Crystal & System & Method & Remark & Initial-state zinc 1s core-electron binding energy minus its mean value in the film without defects [eV] & Initial-state contribution to the Zn 1s binding energy shift, referenced to the same atom with no defect present [eV] \\
\hline
amorphous Ga-Zn oxide (Ga:Zn = 1:5) & Zn atom (bonded to 3 O and 1 H; to 3 O without the defect; 1.80 Å from the defect) at an O vacancy holding one H (charge -1; as H on metal; the missing O was bonded to 4 Zn; nearest metals Zn at 1.6 Å, Zn at 1.8 Å, Zn at 1.8 Å, Zn at 2.5 Å and Zn at 3.4 Å) & r2SCAN & not checked against measurements; a learned potential made the glass; metals trap two of the electrons, and in HSE06 such forms are almost never as stable as charge +1; without the cell's charged background, about 0.2 eV higher per unit of positive charge; with the core hole its sign may differ & 0.27 & -0.29 \\
amorphous gallium-zinc oxide (1:2 Ga:Zn) & Zn atom (bonded to 4 O; 2.41 Å from the defect) at an O vacancy holding one H (charge +1; as H on metal; the missing O was bonded to 1 Ga and 3 Zn; nearest metals Zn at 1.8 Å, Zn at 1.9 Å, Zn at 2.8 Å, Ga at 3.0 Å and Zn at 3.2 Å) & r2SCAN & not checked against measurements; a learned potential made the glass; includes a lasting rearrangement of the glass; without the cell's charged background, about 0.2 eV higher per unit of positive charge; with the core hole its sign may differ & 0.00 & 0.36 \\